Computed values

| Formula | Case | Theory | Remark | Cu 2p3/2 binding energy (referenced to the Fermi level, calibrated to one measured line) [eV] | Cu 2p3/2 chemical shift referenced to the substrate's own Cu 2p3/2 line [eV] | Initial-state contribution to the Cu 2p3/2 core-level shift relative to the substrate peak [eV] | Cu 2p3/2 core-level shift from the substrate line (final-state part only) [eV] |
|---|---|---|---|---|---|---|---|
| bare Cu(111) | surface Cu atom (bonded to 9 Cu, and to Ga of the adsorbate; level with the adsorbate-free surface's top heavy atom; one of 3 alike) beside intact adsorbed GaCl, coverage 1.14 per nm² | r2SCAN ΔSCF on r2SCAN+rVV10 geometries | its lab check passed, but had no case like this | 932.93 | 0.13 | 0.13 | 0.00 |